Formula, System, Theory, Remark, Result
layered hexagonal polymorph of Al0.67Sc0.33N (kept unbuckled) with magnesium on 12.5% of the metal sites and 4.17% of the nitrogen sites vacant for charge balance, "stress-free, one quasi-random Al26Sc16Mg6N46 cell", DFT (PBEsol), not checked against measurements, a lattice parameter 3.482 Å; c-axis length 4.286 Å
amorphous SiO2 film surface with an areal OH density of 4.1/nm², "reaction [C4H10O2Si]H* + MoCl5 → [C4H10O2Si]MoCl4* + HCl at a full inhibitor layer of butyltrihydroxysilane (bound by Si(nBu)(OH)3 + H* → SiC4H11O2* + H2O; 2.8 per nm²), 1.45 nm² cell, gas at 10 Pa", transition-state theory on optB88-vdW//r²SCAN+rVV10, not checked against measurements; an unconfirmed saddle; one patch of a glass that a learned potential made; the slab has a lower form; with estimated vibrations, "Arrhenius activation energy at 400 °C, relative to the adsorbed state 0.96 eV; log10 of the surface reaction rate constant relative to the adsorbed state, k in s⁻¹, T = 400 °C 6.0; log10(k_−1/s⁻¹) for the reverse step at 400 °C 8.2; log10 of the reaction probability at 400 °C -2.3"
gaseous GaCl2(OMe2), name: dichloro(dimethyl ether)gallium, ωB97M-V//ωB97X-D3(BJ), not checked against measurements, adiabatic EA (anion relaxes to weakly associated fragments) 2.66 eV
HF + Zr(OH)3(NHZrF3) reaction yielding ZrF4 + Zr(OH)3(NH2) in water, "undissociated molecules at 1 mol/L in pure water, no explicit solvent", DLPNO-CCSD(T)/CBS//B3LYP-D4 plus ωB97M-V/SMD solvation, checked against only a few measurements; the continuum hydrates HF too weakly, reaction free energy at 25 °C -118.6 kJ/mol
"Si(100)-(2×1), with one H on each dimer atom", "surface Si atom (bonded to H and 2 Si, and to N of the adsorbate; 0.1 Å above the adsorbate-free surface's top heavy atom) beside reacted Sn(NMe2)4 (split into C6H18N3Sn (on Si) and C2H6N (on Si)), coverage 0.85 per nm²", PBEsol ΔSCF on r²SCAN+rVV10 geometries, "its lab check passed, but had no case like this; other products may be lower", BE(Si 2p3/2) relative to E_vac of the surface prior to adsorption (single-line experimental calibration) 104.45 eV; binding energy offset of the silicon 2p3/2 photoemission peak from the substrate's own peak 0.46 eV
"a-Si3N4 (4.3 F nm⁻², 4.3 NH nm⁻²)", "etch step (*N)SiF3 + H2O(g) → *NH + SiF3(OH)(g) (H2O breaking the last Si-N back bond; once the site has reacted with 2 HF), at the Si that starts bonded to F at 1.57, F at 1.57, F at 1.58 and N at 1.68 Å, whose 1.68 Å bond breaks, 1.16 nm² cell", HSE06-D3(BJ)//r²SCAN+rVV10, "its edge-sharing tetrahedra may be unusually reactive; one patch of a glass that a learned potential made; one site of one small amorphous model; the reference surface relaxed to a lower form; the surface is metastable, as it has a lower form", "calculated post-step slab gap (thin slab, incl. surface states, free of gaseous products) 5.03 eV; highest occupied energy level of the slab relative to vacuum after the reaction step and removal of any gaseous product -6.41 eV; lowest unoccupied eigenvalue of the reacted slab, referenced to the vacuum level, with no gas-phase products present -1.38 eV"
Al(CH3)3F(ads) → Al(CH3)3(ads) + F(ads) on the Ru(0001) surface, -, harmonic transition-state theory on optB88-vdW//rev-vdW-DF2, "the same calculation in rev-vdW-DF2 missed its lab check on barriers; a bond is so stretched that an adsorbate may be little more than its pieces; a pose with a barely broken bond is lower; only an estimate, as no saddle converged", log10 of the rate constant of the forward reaction in s⁻¹ at 200 °C -1.4; log10 of the rate constant of the forward reaction in s⁻¹ at 300 °C 1.3; log10 of the rate constant of the forward reaction in s⁻¹ at 400 °C 3.2
gaseous molybdenum hexafluoride (MoF6), "Mo atom (bonded to 6 F), isolated molecule", r²SCAN+rVV10, -, bond length d(Mo-F) 1.83 Å
dissociative ionization of gas-phase WF2Cl3 by electron impact to give WFCl3⁺ + F + 2e⁻, -, PBE0-D3(BJ)//ωB97X-D3(BJ), not checked against measurements, 0 K thermochemical threshold energy 12.67 eV
the fcc Ir(111) / Ti-terminated C49 TiSi2(010) junction, "listed from the bottom up, matched at 12:6 surface cells, strained by up to 2.1%, each crystal's close-packed rows turned from the last one's by 14°", r2SCAN meta-GGA, an idealized interface, "σ_Bader(Ir, bottom) -6.4 e/nm²; upper-TiSi2 net Bader charge per unit area 6.4 e/nm²"
amorphous gallium zinc oxide with an atomic Ga:Zn ratio of 1:1, "O atom (bonded to 2 Ga and 2 Zn; 2.64 Å from the defect) at an O vacancy (charge +2; the missing O was bonded to 1 Ga and 3 Zn; nearest metals Ga at 2.5 Å, Zn at 2.6 Å, Zn at 2.7 Å, Zn at 2.8 Å and Ga at 3.6 Å)", r2SCAN meta-GGA, "not checked against measurements; a learned potential made the glass; includes a lasting rearrangement of the glass; without the cell's charged background, about 0.2 eV higher per unit of positive charge; with the core hole its sign may differ", "O 1s binding energy shift in the initial-state approximation, relative to the O mean in the pristine film 0.60 eV; initial-state O 1s core-level shift (CLS) from the same atom's binding energy in the pristine structure 0.69 eV"
gaseous SeH(NH2), name: amidohydridoselenium, CCSD(T)//ωB97X-D3(BJ), not checked against measurements, first vertical ionization energy 9.35 eV; adiabatic ionization energy (AIE) 8.46 eV; adiabatic EA (anion relaxes to weakly associated fragments) 0.17 eV; VDE (anion optimizes to a loose complex of fragments) 2.53 eV
gaseous Ir(acac)(cod), "name: (acetylacetonato)(1,5-cyclooctadiene)iridium", ωB97M-V without VV10//ωB97X-D3(BJ), -, magnitude of the dipole moment 1.93 D
reaction Mo((CH3)3CNH2)N* → MoN* + (CH3)3CNH2* on Mo/N-terminated β-Mo2N(001), -, rev-vdW-DF2, this method puts whole depositions too far uphill, ΔE of reaction with adsorbates at infinite separation 0.28 eV
clean W(110), "HfI4 adsorbed on a full inhibitor layer of bis(dimethylamino)dimethylsilane (bound by SiMe2(NMe2)2 → SiC4H12N* + C2H6N*; 1.3 per nm²), 1.48 nm² cell, gas at 10 Pa", transition-state theory on rev-vdW-DF2//r²SCAN+rVV10, not checked against measurements; it binds more strongly between the inhibitors; with estimated vibrations, "log10 of the equilibrium site occupancy (fraction of sites) by the intact molecule at 250 °C, neglecting reactions -10.1"
"P21/c-phase ZrO2 doped with niobium (12.5% of cation sites), charge-balanced by cation vacancies (3.12% of cation sites)", "stress-free, one quasi-random Zr27Nb4O64 cell", HSE06 hybrid DFT, not checked against measurements, calculated E_gap (counting any defect levels) 4.71 eV
hydrogenated amorphous SiC with 42 atomic percent hydrogen (simulated as Si40C44H60), "reaction Si-H + HF → Si-F + H2 of one molecule with one Si-H bond, at one 1.49 Å bond picked for a low transition state, with the attacked Si bonded to H at 1.49, C at 1.86, C at 1.90 and C at 1.92 Å, and the leaving H to 1 Si", r²SCAN on r²SCAN+rVV10 geometries, not checked against measurements; the glass is a bond-switching model, encounter complex energy relative to the infinitely separated molecule and glass -0.28 eV
reaction 1/2 [RhCl(CO)2]2(g) + 1/2 H2(g) → Rh(s) + 2 CO(g) + HCl(g), -, optB88-vdW//rev-vdW-DF2, "this method missed its lab check, putting depositions too far uphill", ΔEel for the reaction 1.63 eV; reaction free energy at 200 °C with each gas at 1 bar 0.16 eV; reaction free energy at 300 °C with each gas at 1 bar -0.12 eV; reaction free energy at 400 °C with each gas at 1 bar -0.40 eV
gaseous InMe3(NCMe)⁺, "doublet, cation of: (acetonitrile)trimethylindium", ωB97X-D3(BJ), -, zero-point energy 4.136 eV
amorphous Sc2O3, "one H2O molecule, at one cell's lowest site, centred 1.94 Å from the nearest atom of the undisturbed glass, closest contact H to O 1.34 Å", r²SCAN+rVV10, "not checked against measurements; a learned potential made the glass; for the intact gas, which may also react with the glass", "ΔE_sol (free gas → dissolved state, negative if exothermic) -0.18 eV; vibrational zero-point contribution to the solution energy E_sol 0.09 eV"
gaseous W(C2Me2)(CO)4, name: (2-butyne)tetracarbonyltungsten, binary-encounter-Bethe (BEB) theory on Hartree-Fock orbitals with an ωB97M-V threshold, not checked against measurements; Hartree-Fock's electronic state may differ from DFT's, electron-impact ionisation rate coefficient for Maxwellian electrons at kT = 2 eV 1.1e-15 m³/s; electron-impact ionisation rate coefficient for Maxwellian electrons at kT = 3 eV 6.3e-15 m³/s; electron-impact ionisation rate coefficient for Maxwellian electrons at kT = 5 eV 3.3e-14 m³/s; electron-impact ionisation rate coefficient for Maxwellian electrons at kT = 10 eV 1.6e-13 m³/s
hydrogen-terminated germanium (111) with one Ge-H bond per top-layer atom, "etch step (*Ge)3GeH + HBr(g) → (*Ge)3GeBr + H2(g) (HBr replacing H), 1.25 nm² cell", HSE06-D3(BJ)//r²SCAN+rVV10 with a ωB97M-V cluster correction, r2SCAN+rVV10 missed its lab check on barriers, "E(TS) − E(adsorbed reactants) 1.18 eV; ΔETS vs. isolated reactants 1.04 eV; ΔE‡_rev (adsorbed products → TS) 1.99 eV; overall Ea (max. rise from any state to a later one, incl. desorption) 1.18 eV"
pair of neutral Co and Sr atoms in vacuum, "lowest electronic state found, classical scattering by the repulsive part of the potential, by centre-of-mass energy", scalar-relativistic MP2, "not checked against measurements; less sure, as one determinant describes the pair poorly; far from CCSD(T), as second order isn't enough", transport cross section at 100 eV 3.60 Å²; transport cross section at 300 eV 2.34 Å²; transport cross section at 1000 eV 1.34 Å²; transport cross section at 3000 eV 0.691 Å²
"GaN (wurtzite), Gd content 8.33% of cation sites", "(0001) film at -3% biaxial strain, one quasi-random Ga44Gd4N48 cell", DFT (PBEsol), not checked against measurements, static k value perpendicular to the c-axis at fixed strain 10.18; static dielectric tensor component ε33 at fixed strain 11.67